crystal	symmetry	case	method	remark	result	measured
gas-phase reaction Te(SiMe3)2 + NH3 → Te(SiMe3)(NH2) + SiHMe3	-	-	r2SCAN-D4//PBE0-D3(BJ)	not checked against measurements	reaction enthalpy at 298 K 133.5 kJ/mol	-
system of two uncharged He atoms in free space	-	energy: CM frame, scattering: classical, potential: repulsive part, state: lowest found	scalar-relativistic PBE0	the same calculation in r2SCAN missed its lab check on noble gases' repulsion below 80 eV	momentum-transfer cross section (at 100 eV) 0.306 Å²; momentum-transfer cross section (at 300 eV) 0.0825 Å²	-
F_O in amorphous In-Ga-Zn-O (In:Ga:Zn = 4:2:3)	-	average over sites, Fermi energy at the conduction band bottom, with respect to ½F2 and ½O2	r2SCAN	a learned potential made the glass; not checked against measurements	formation energy (charge +1) -1.22 eV	-
bare (110) surface of rutile TiO2	-	etch step PF3(g) → F (on 1 Ti) + PF2 (on 1 O and 1 Ti) (PF3 breaking its P-F bond), 1.15 nm² surface cell	transition-state theory on RPBE//r2SCAN+rVV10	not checked against measurements; sensitive to the slab's thickness	log10 of the rate of crossing the barrier in s⁻¹ (from the gas at 1 Torr, per free site, 25 °C) -19.5; log10 of the rate of crossing the barrier in s⁻¹ (from the gas at 1 Torr, per free site, 250 °C) -10.6; log10 of the rate of crossing the barrier in s⁻¹ (from the gas at 1 Torr, per free site, 600 °C) -5.7	-
bare Ru(0001)	-	reaction Ru(tmm)(CO)3 → C7H5O3Ru* + H* (by C-H scission; Ru(tmm)(CO)3 = tricarbonyl(trimethylenemethane)ruthenium) at a full inhibitor layer of benzenethiol (bound by PhSH → C6H5* + S* + ½ H2; 1.9 per nm²), 1.57 nm² cell, gas at 10 Pa	transition-state theory on rev-vdW-DF2//r2SCAN+rVV10	not checked against measurements; the inhibitors move aside, over an unknown barrier; with estimated vibrations	log10 of the rate constant of the reaction from the adsorbed state in s⁻¹ (250 °C) -2.9	-
isolated neutral Au–Pb atom pair	-	energies in the center-of-mass system, collision at zero impact parameter, lowest state found	scalar-relativistic LDA	not checked against measurements	distance of closest approach (at 300 eV) 1.062 Å; distance of closest approach (at 1000 eV) 0.806 Å; distance of closest approach (at 3000 eV) 0.604 Å	-
alpha-quartz SiO2	P3221	As on Si's site, charge +1, atom: O with 1 As at 1.68 Å and 1 Si at 1.68 Å, 1.7 Å from the defect	HSE06 ΔSCF on r2SCAN geometries	such values missed their lab check	core-level O 1s binding-energy shift (relative to the perfect crystal) 2.10 eV	-
amorphous-phase Si2N2O	-	reaction Si-N + NH3 → Si-NH2 + H-N of one molecule with one Si-N bond, attack at the Si of one SiN4 unit, 1.72 Å bond taken as typical, leaving N shared by 3 Si at 118° and 128° to this bond	PBE0-D3(BJ) on r2SCAN+rVV10 geometries	a learned potential made the glass	theoretical gap of the cell at Γ (before the molecule comes) 4.96 eV; theoretical gap of the cell at Γ (with the molecule beside it, before it reacts) 5.18 eV	-
clean Si(001)-(2×1) with a top layer of Ge	-	reaction Sn (adatom) + Ge (top layer) → Sn (top layer) + Ge (adatom) (an adatom's exchange into the top layer), 2.36 nm² surface cell	rev-vdW-DF2//r2SCAN+rVV10	not checked against measurements; a spin crossing wasn't calculated; its electronic state is in doubt	activation barrier 0.98 eV; reverse barrier (from an intermediate) 0.72 eV	-
diamond cubic Si	Fd-3m	N on Si's site next to S on Si's site, charge 0, C3v symmetry, local vibrational mode: the only one, 2-fold degenerate	RPBE at r2SCAN's lattice	-	harmonic wavenumber (64-site cell, one k-point) 654 cm-1	-
tetragonal MoSi2	I4/mmm, no. 139	vacancy-mediated Cu diffusion, Mo-site substitutional–vacancy pair, vacancy also on the Mo site	RPBE on r2SCAN geometries	not checked against measurements; may not be converged with the cell's size	solute-vacancy binding energy (positive if they attract) 0.25 eV	-
amorphous In-Ga-Zn oxide (In:Ga:Zn = 3:1:1)	-	In atom (bonded to 6 O; 3.81 Å from the defect) at interstitial H (charge +1; as a hydroxyl; nearest metals Zn at 2.4 Å, In at 2.6 Å, Ga at 2.7 Å, In at 3.1 Å and In at 3.1 Å)	r2SCAN	such values missed their lab check, which had only other elements; a learned potential made the glass	quadrupole coupling C_Q of ¹¹⁵In 110 MHz; field-gradient asymmetry η 0.56	-
baddeleyite-type HfO2	-	P-on-O substitution (P_O), O site in a shell of 3 Hf, mean radius 2.08 Å, charge states +1 and 0 with net moments of 0 μB and 1 μB respectively	HSE06	it has rearranged away from the named sites; a lower electronic state was found; one charge is never the lowest (negative U); other motions may carry the capture; the carrier changes its orbital on the way; the host also self-traps holes; such barriers missed their lab check, and real ones can be far lower	Marcus capture barrier (hole capture at charge 0) 0.39 eV	-
dissociative electron attachment to gas-phase IrO2(OH) forming OH⁻ and IrO2	-	-	CCSD(T)//ωB97X-D3(BJ)	not checked against measurements; some of this molecule's thresholds have a large triples correction	thermochemical threshold energy at 0 K 1.79 eV	-
corundum (Al2O3)	-	P-on-O substitution (P_O), N↑ − N↓ equivalent to 0 μB at q = +1 and 1 μB at q = 0	HISS	a lower electronic state was found; one vibration describes it poorly; such values missed their lab check	Huang Rhys factor (charge +1, from the geometry of charge 0) 30; effective phonon energy (charge +1, along the +1/0 configuration coordinate) 65 meV; Huang Rhys factor (charge 0, from the geometry of charge +1) 67; effective phonon energy (charge 0, along the +1/0 configuration coordinate) 48 meV; emission width at 0 K (electron capture at charge +1) 0.84 eV; emission width at 0 K (hole capture at charge 0) 0.56 eV	-
TiN(100) (clean surface)	-	reaction SiMe3(NMe2) → SiMe3* + NMe2* (SiMe3(NMe2) = (dimethylamino)trimethylsilane), 1.16 nm² supercell	r2SCAN+rVV10	this method missed its lab check on barriers	activation barrier (from the adsorbed state) 1.25 eV; transition-state energy (relative to the separated reactants) 0.04 eV	-
decomposition of adsorbed cyclo[CH2CH2CH2CH2CH2CH2CH2CH2] to adsorbed cyclo[CH2CH2CH2CH2CH2CH2CH2CH] and adsorbed H on Si-terminated PtSi(011) (cell axes b < a < c)	-	-	rev-vdW-DF2	not checked against measurements	reaction energy (each species adsorbed separately) -0.99 eV	-
*CH3C(CH2)CH3 → *CH3C(CH2)CH2 + *H over Cu(111)	-	-	RPBE//rev-vdW-DF2	the reactant is unbound in this method, so this means little	activation barrier from the adsorbed reactant 1.34 eV	-
BClBr + Br channel of gas-phase BClBr2 dissociation	-	-	CCSD(T)//ωB97X-D3(BJ)	not checked against measurements	bond dissociation energy at 0 K 4.21 eV	-
amorphous phase of In-Ga-Zn-O with 2:1:2 cation stoichiometry	-	O atom (bonded to 3 In and 1 Ga; 2.74 Å from the defect) at interstitial H (charge -1; as H on metal; nearest metals In at 1.8 Å, In at 2.0 Å, In at 3.0 Å, Ga at 3.0 Å and Zn at 3.2 Å)	HSE06 on r2SCAN geometries	such values missed their lab check; a learned potential made the glass; usually not the lowest form at this charge	quadrupole coupling C_Q of ¹⁷O -2.63 MHz	-
fluorinated MgO(111), with 13.1 bridging F per nm², after replacing 3.3 O per nm² by 2 F each	-	removal of one surface atom as MgF2(g), 0.92 nm² cell	HSE06//r2SCAN+rVV10	not checked against measurements; a rebuilt layer, which a real surface needn't reach; an upper bound	removal energy (at the easiest site found, with any ligands taken from the surface) 3.96 eV	-
AsGa	-	C-on-As substitution (C_As), using elemental reference phases for the atomic chemical potentials	rev-vdW-DF2 with HSE06 band edges	not checked against measurements	formation energy with Fermi level in mid gap 2.02 eV; most stable charge with Fermi level in mid gap -1 e	-
beta-N4Si3	P6_3/m, no. 176	O-on-N substitution neighboring a B-on-Si substitution (O_N–B_Si), lowest-energy configuration for each charge state	DD-r2SCAN	the pair may not be bound; not checked against measurements	lowest principal value of the elastic dipole (positive if it expands the crystal) (charge -2, Fermi level at the valence band top) -17.8 eV; middle principal value of the elastic dipole (positive if it expands the crystal) (charge -2, Fermi level at the valence band top) -12.8 eV; highest principal value of the elastic dipole (positive if it expands the crystal) (charge -2, Fermi level at the valence band top) 8.2 eV	-
filled skutterudite As12LaOs4	-	-	r2SCAN	-	lattice constant a 8.577 Å	a = 8.544 Å (filled skutterudite)
GaN	-	Co interstitial defect (Co_i), charge +2, spin 3/2, about C3v symmetry, nucleus: Ga with 4 N at 1.93 to 2.00 Å, 4.04 Å from the atom with the most spin, mean of 3 alike	HSE06	-	quadrupole coupling eQVzz/h of ⁶⁹Ga 16.0 MHz; field-gradient asymmetry η 0.12; net spin on the atom (in its Voronoi cell) 0.005 electrons; net s spin on the atom (in its PAW sphere) 0.001 electrons; net p spin on the atom (in its PAW sphere) 0.003 electrons; net d spin on the atom (in its PAW sphere) 0.001 electrons	-
B interstitial at the (101) twin boundary of MnP-type NiSi	-	solute coverage 0.99 atoms/nm²	r2SCAN + Landauer transport	this method missed its lab check on pure metals' clean boundaries; a lower structure may exist; may not be converged	specific resistance added to the clean boundary's -0.22 fΩ m²; specific resistance 1.46 fΩ m²; mean electron reflection probability 47.6 %; Landauer conductance per area 0.3266 ×10¹⁵ S/m²	-
low-density a-InGaZnO4 (4.75 g/cm³) with interstitial Cl	-	form at this site for q = -1: chloride ion, bonds: Cl–Zn 2.39 Å and Cl–In 2.54 Å, E_C − E_F = 0 eV, reference: ½Cl2	HSE06 (relaxed in HSE06)	a learned potential made the glass; not checked against measurements; one site in one model; includes a lasting rearrangement of the glass	formation energy (charge -1) -2.52 eV	-
gas-phase dissociative electron attachment e⁻ + TaCl5(NMe3) → TaCl4(NMe3) + Cl⁻	-	-	B2GP-PLYP-D3(BJ)//ωB97X-D3(BJ)	not checked against measurements	thermochemical threshold energy at 0 K 0.10 eV	-
amorphous Ga-Zn oxide (Ga:Zn = 1:5)	-	O atom (bonded to 1 Ga and 3 Zn; to 1 Ga and 2 Zn without the defect; 3.61 Å from the defect) at an O vacancy (charge +2; the missing O was bonded to 1 Ga and 3 Zn; nearest metals Zn at 2.3 Å, Zn at 2.4 Å, Ga at 2.7 Å, Zn at 2.7 Å and Zn at 3.2 Å)	r2SCAN	not checked against measurements; a learned potential made the glass; without the cell's charged background, about 0.2 eV higher per unit of positive charge; with the core hole its sign may differ	initial-state O 1s binding-energy shift (relative to its element's mean in the defect-free film) 0.02 eV; initial-state O 1s binding-energy shift (relative to the same atom without the defect) 0.42 eV	-
gaseous ScCl3(AsH3)	-	name: (arsine)trichloroscandium	ωB97M-V without VV10//ωB97X-D3(BJ)	not checked against measurements	mean static electronic polarizability 16.1 Å³	-
aqueous half-reaction [Ru(C2H4NO2)(H2O)4]²⁺ + e⁻ ⇌ [Ru(C2H4NO2)(H2O)4]⁺	-	ligand, in any protonation state: glycinate	r2SCAN-D4/SMD//B3LYP-D4 with 12 explicit outer waters	the method's mean absolute error on like measurements is 0.30 V	standard reduction potential vs SHE -0.28 V	-
hexagonal Si2V	P6_222, no. 180	F substituting for V in an off-center position	r2SCAN	another form has nearly the same energy	relaxation volume (243-site supercell) 5.4 Å³; distance from the defect atom to the nearest Si atom 1.76 Å; displacement of the F defect atom from the center of its site 1.10 Å; Bader charge of the F defect atom -0.96 e	-